First-principles data

When ScNb2Si2 (P4/mbm) is calculated with DFT (r2SCAN), the average Bader volume of Sc is 10.8 Å3, the average Bader volume of Nb is 17.1 Å3 and the average Bader volume of Si is 18.6 Å3.
When Mg₂Au₆Sn (C2/m, #12) is calculated with DFT (r2SCAN), the average Bader volume of Mg is 5.7 Å3, the average Bader volume of Au is 22.0 Å3 and the average Bader volume of Sn is 19.7 Å3.
When Sc2IrAgGa4 (Amm2) is calculated with DFT (r2SCAN), the average Bader volume of Sc is 11.7 Å3, the average Bader volume of Ir is 24.5 Å3, the average Bader volume of Ag is 20.9 Å3 and the average Bader volume of Ga is 16.9 Å3.
We ran DFT (r2SCAN) on Li₃Y₂NpSe₆ (C2/m, #12) and found that its average Bader volume of Li is 4.2 Å3, its average Bader volume of Y is 15.1 Å3, its average Bader volume of Np is 21.6 Å3 and its average Bader volume of Se is 36.7 Å3.